Y4Ag2InGa (R-3m)
functional: DFT-LDA
density of states N(E) averaged over approximately EF ± 0.2 eV: 0.868 states/eV per atom